First-principles data

We ran SevenNet-l3i5 (machine-learned potential) on intermetallic Hf2Cd (space group I4/mmm) (remark: without LO-TO splitting) and found that its highest zone-center phonon frequency is 135 cm-1.
When ordered GaP0.5As0.5 (space group R3m) (keeping the In2PAs lattice) is calculated with GFN1-xTB (tight binding) (remark: without LO-TO splitting), the highest zone-center phonon frequency is 235 cm-1.
When In3Ga2AlN6 (space group P3m1) is calculated with r2SCAN (remark: without LO-TO splitting), the highest zone-center phonon frequency is 767 cm-1.
We ran PBEsol on BaSr2S3 (barium strontium sulfide) (space group P-3m1) (remark: without LO-TO splitting) and found that its highest zone-center phonon frequency is 255 cm-1.